* gas-phase dissociative ionization e⁻ + Si(NMe2)3(OH) → Si(NMe2)3 + OH⁺ + 2 e⁻: PBE0-D3(BJ)//ωB97X-D3(BJ) (remark: not checked against measurements) reaction threshold energy from thermochemistry at 0 K 18.43 eV
* asymmetric 46.8° grain boundary (1 -12 8)/(14 -3 2) (Σ19) in bcc Mo: r2SCAN largest Voronoi-vertex distance to the nearest nucleus 2.21 Å